Compound	Symmetry	Case	Theory	Remark	Result
barium tin germanide BaSn2Ge2	I4/mmm, #139	-	BEEF-vdW	-	density of states within about 0.4 eV of the Fermi level 0.382 states/eV per atom
C2LiNa3O6	P-6m2, #187	-	PBEsol	-	mean electron mass 0.67 electron masses
chromium vanadium telluride Cr4VTe8	P-3m1, #164	Se_Te center (3-fold site), 1 in 16	LDA	doubtful: it includes the strain energy of another functional's geometry	substitution energy -0.50 eV
ZrPd4Al3 intermetallic	R-3m, #166	(10-10) surface plane, 5.0 Å film	HSEsol	-	density of states within about 0.2 eV of the Fermi level 0.298 states/eV per atom
BiLu2N	P4/nmm, #129	-	MACE-MPA-0 (machine-learned potential)	-	volume 22.1 Å³ per atom
Fe2Ni5 intermetallic	R-3m, #166	-	optB88-vdW	-	density of states within about 0.4 eV of the Fermi level 1.308 states/eV per atom; spin polarisation near the Fermi level -40.76 %; largest spin moment on one atom 2.330 μB
lithium manganese dioxide (LiMnO2)	Fddd, #70	-	r2SCAN	-	lattice constant a 7.940 Å; lattice constant b 7.982 Å; lattice constant c 9.249 Å
ZrRuAu2 intermetallic	P4/mmm, #123	neutral Au_Ru center, 32-atom cell, from the pure elements	PET-MAD-S 1.6 (machine-learned potential)	-	defect formation energy 0.19 eV